Computed values

Calculations on Pca2₁ ZrO2 with 6.25% Ge on the cation sites (-1% biaxially strained (111) film, disorder represented by a single Zr30Ge2O64 SQS, concerted polarization flip, polar and spacer layers exchanging roles) with r2SCAN (remark: the same calculation in r2SCAN+rVV10 missed its lab check; real films switch at far lower fields) yield an intrinsic coercive field from the maximum slope of the switching path, forward of 5.1 MV/cm and an intrinsic coercive field from the maximum slope of the switching path, backward of 5.1 MV/cm.